When the Cr2NiS4 (001) surface [C2/m] (15.4 Å thick film) is calculated with DFT-PBEsol, the near-Fermi-level density of states (DOS, window half-width ≈ 0.2 eV) is 0.579 states/eV per atom, the spin polarization around the Fermi energy is 13.59 % and the largest local magnetic moment (spin contribution) is 2.329 μ_B.
When a neutral Pt vacancy (site 3 of 3) in Sc2Pt8As [P4/mmm] (33-atom cell) is calculated with BEEF-vdW, the near-Fermi-level density of states (DOS, window half-width ≈ 0.4 eV) is 0.421 states/eV per atom.
When an aluminum atom occupying a tin lattice site (site 3 of 3) in Sn3BaS4 [Pm] (1 of 12 replaced) is calculated with SOGGA (remark: doubtful: it includes the strain energy of another functional's geometry), the substitution energy E_sub is 0.2 eV.
When Zr2Hf3S4Se6 [Cm] is calculated with rVV10 (remark: doubtful), the CBM effective mass is 0.53 m₀.
When the NiYGe3 (100) surface [Cmmm] (8.1 Å thick film) is calculated with DFT-r2SCAN, the work function Φ is 4.3 eV.
We ran PBEsol+SOC on the (100) surface of Fe5Ir [Cmmm] (4.0 Å film) and found that its total magnetic moment per atom is 2.3 μB per atom.
We ran MACE-MPA-0 (machine-learned potential) on a sodium atom occupying a barium lattice site (site 2 of 2) in barium titanate [C2221] (1 of 6 replaced) and found that its substitution energy E_sub is 3.6 eV.
When Cu substituting for Zn (next to 1 S and 3 Se) in MgZnSSe [Cm] (1 in 8) is calculated with AM05 (remark: doubtful: the moment doesn't fit the electron count, so bands are partly filled on this k-mesh), the total spin moment per cell is 0.625 μ_B and the largest local magnetic moment (spin contribution) is 0.202 μ_B.